Crystal; Symmetry; Case; Theory; E_vac − E_CBM [eV]
InAlPSb; R3m; (11-20) surface, 10.7 Å film; LDA; 4.5
Ga2AsSb; P3m1, trigonal; (11-20) face, 4.2-Å-thick slab; GGA-PBE; 3.7